1. amorphous SiC:H with a hydrogen content of 42 at.% (simulation cell Si40C44H60), one Kr atom, at one cell's bottleneck, in a ring of 9 Si and 9 C atoms, centred 1.42 Å from the nearest atom of the undisturbed glass, closest contact Kr to H 2.16 Å, at the transition state: r2SCAN+rVV10 (remark: the glass is a bond-switching model) Bader charge of Kr 0.00 e, largest displacement of an atom of the glass 1.51 Å, strain energy of the glass 1.73 eV
2. a-SiOCN containing 11 at.% H (Si40O40N18C10H14 cell), one Kr atom, at one cell's bottleneck, in a ring of 9 Si, 6 N and 3 O atoms, centred 1.64 Å from the nearest atom of the undisturbed glass, closest contact Kr to H 2.42 Å, at the transition state: r2SCAN+rVV10 (remark: the glass is a bond-switching model) Bader charge of Kr 0.00 e, largest displacement of an atom of the glass 0.93 Å, strain energy of the glass 0.59 eV
3. a-Si4O5N2, one Kr atom, at one cell's lowest site, centred 2.68 Å from the nearest atom of the undisturbed glass, closest contact Kr to O 2.88 Å, at rest: r2SCAN+rVV10 (remark: a learned potential made the glass) Bader charge of Kr 0.02 e, largest displacement of an atom of the glass 0.22 Å, strain energy of the glass 0.12 eV
4. amorphous Si42C10O64 cell representing H-free SiOC with 9 at.% C, one Kr atom, at one cell's bottleneck, in a ring of 10 Si, 1 C and 9 O atoms, centred 2.31 Å from the nearest atom of the undisturbed glass, closest contact Kr to O 2.62 Å, at the transition state: r2SCAN+rVV10 (remark: the glass is a bond-switching model) Bader charge of Kr 0.04 e, largest displacement of an atom of the glass 0.39 Å, strain energy of the glass 0.55 eV
5. a-Si3N4, one Kr atom, at one cell's bottleneck, in a ring of 5 Si and 5 N atoms, centred 1.68 Å from the nearest atom of the undisturbed glass, closest contact Kr to Si 2.39 Å, at the transition state: r2SCAN+rVV10 (remark: a learned potential made the glass; bonds of the glass change; a lower path may be missing) Bader charge of Kr -0.07 e, largest displacement of an atom of the glass 1.37 Å, strain energy of the glass 3.77 eV, strain energy that stays once the gas is removed 2.03 eV
6. hydrogenated amorphous silicon carbonitride (SiCN:H) with 21% H (modelled as Si46N32C26H28), one Kr atom, at one cell's bottleneck, in a ring of 9 Si, 4 C and 5 N atoms, centred 1.28 Å from the nearest atom of the undisturbed glass, closest contact Kr to H 2.17 Å, at the transition state: r2SCAN+rVV10 (remark: the glass is a bond-switching model) Bader charge of Kr 0.00 e, largest displacement of an atom of the glass 1.37 Å, strain energy of the glass 1.78 eV
7. organosilicate glass (SiCOH) with two methyl groups to three Si (modelled as Si27C18O45H54), one Kr atom, at one cell's bottleneck, centred 1.78 Å from the nearest atom of the undisturbed glass, closest contact Kr to H 2.72 Å, at the transition state: r2SCAN+rVV10 (remark: the glass is a bond-switching model; one of the path's saddles is unconfirmed, so the barrier may be too low) Bader charge of Kr 0.01 e, largest displacement of an atom of the glass 1.53 Å, strain energy of the glass 0.29 eV
8. amorphous Al2O3, one Kr atom, at one cell's lowest site, centred 2.5 Å from the nearest atom of the undisturbed glass, closest contact Kr to O 2.72 Å, at rest: r2SCAN+rVV10 (remark: a learned potential made the glass; bonds of the glass change) Bader charge of Kr -0.03 e, largest displacement of an atom of the glass 0.31 Å, strain energy of the glass 0.57 eV
9. carbon-bridged OSG (SiCOH) with bridging CH2:O = 1:3 (model Si32C16O48H32), one Kr atom, at one cell's bottleneck, in a ring of 8 Si, 2 C and 6 O atoms, centred 1.7 Å from the nearest atom of the undisturbed glass, closest contact Kr to H 2.77 Å, at the transition state: r2SCAN+rVV10 (remark: the glass is a bond-switching model) Bader charge of Kr 0.02 e, largest displacement of an atom of the glass 1.33 Å, strain energy of the glass 0.62 eV
10. amorphous Si36O75H6 cell representing SiO2 with one OH per six silicon atoms, one Kr atom, at one cell's bottleneck, in a ring of 12 Si and 12 O atoms, centred 2.28 Å from the nearest atom of the undisturbed glass, closest contact Kr to O 2.83 Å, at the transition state: r2SCAN+rVV10 (remark: the glass is a bond-switching model) Bader charge of Kr 0.02 e, largest displacement of an atom of the glass 0.95 Å, strain energy of the glass 0.40 eV
11. non-crystalline SiO2 of normal mass density from a bond-switching simulation, one Kr atom, at one cell's bottleneck, in a ring of 7 Si and 7 O atoms, centred 2.22 Å from the nearest atom of the undisturbed glass, closest contact Kr to O 2.69 Å, at the transition state: r2SCAN+rVV10 (remark: the glass is a bond-switching model) Bader charge of Kr 0.02 e, largest displacement of an atom of the glass 0.48 Å, strain energy of the glass 0.65 eV
12. sp²-hybridized amorphous BN, one Kr atom, at one cell's bottleneck, in a ring of 6 B and 6 N atoms, centred 1.77 Å from the nearest atom of the undisturbed glass, closest contact Kr to B 2.45 Å, at the transition state: r2SCAN+rVV10 (remark: the glass is a bond-switching model) Bader charge of Kr 0.01 e, largest displacement of an atom of the glass 0.78 Å, strain energy of the glass 2.00 eV
13. a-AlN, one Kr atom, at one cell's lowest site, centred 1.98 Å from the nearest atom of the undisturbed glass, closest contact Kr to N 2.63 Å, at rest: r2SCAN+rVV10 (remark: a learned potential made the glass; bonds of the glass change) Bader charge of Kr -0.14 e, largest displacement of an atom of the glass 0.76 Å, strain energy of the glass 0.56 eV
14. amorphous hydrogenated silicon nitride (SiN:H) with 20 atomic percent hydrogen (simulation cell Si44N62H26), one Kr atom, at one cell's bottleneck, in a ring of 7 Si and 7 N atoms, centred 1.71 Å from the nearest atom of the undisturbed glass, closest contact Kr to H 2.42 Å, at the transition state: r2SCAN+rVV10 (remark: the glass is a bond-switching model; bonds of the glass change) Bader charge of Kr -0.02 e, largest displacement of an atom of the glass 1.31 Å, strain energy of the glass 1.79 eV
15. BPSG (Si28B6P4O75 model, Si:B:P = 14:3:2), one Kr atom, at one cell's bottleneck, in a ring of 7 Si, 1 B and 8 O atoms, centred 1.66 Å from the nearest atom of the undisturbed glass, closest contact Kr to B 2.58 Å, at the transition state: r2SCAN+rVV10 (remark: the glass is a bond-switching model) Bader charge of Kr 0.03 e, largest displacement of an atom of the glass 1.19 Å, strain energy of the glass 1.51 eV
16. amorphous HfSiO4, one Kr atom, at one cell's bottleneck, in a ring of 4 Hf, 2 Si and 6 O atoms, centred 2.04 Å from the nearest atom of the undisturbed glass, closest contact Kr to O 2.67 Å, at the transition state: r2SCAN+rVV10 (remark: a learned potential made the glass; the top is approximate, as no saddle converged) Bader charge of Kr 0.02 e, largest displacement of an atom of the glass 0.65 Å, strain energy of the glass 0.92 eV
17. a-Si2N2O, one Kr atom, at one cell's lowest site, centred 2.52 Å from the nearest atom of the undisturbed glass, closest contact Kr to O 2.74 Å, at rest: r2SCAN+rVV10 (remark: a learned potential made the glass) Bader charge of Kr 0.00 e, largest displacement of an atom of the glass 0.25 Å, strain energy of the glass 0.29 eV
18. amorphous SiBCN with 8% H (modelled as Si28B24N54C8H10), one Kr atom, at one cell's lowest site, centred 2.99 Å from the nearest atom of the undisturbed glass, closest contact Kr to H 2.99 Å, at rest: r2SCAN+rVV10 (remark: the glass is a bond-switching model) Bader charge of Kr 0.00 e, largest displacement of an atom of the glass 0.07 Å, strain energy of the glass 0.01 eV
19. phosphosilicate glass (PSG) with P:Si = 1:8 (Si32P4O74 model), one Kr atom, at one cell's lowest site, centred 2.78 Å from the nearest atom of the undisturbed glass, closest contact Kr to O 2.93 Å, at rest: r2SCAN+rVV10 (remark: the glass is a bond-switching model) Bader charge of Kr 0.02 e, largest displacement of an atom of the glass 0.24 Å, strain energy of the glass 0.10 eV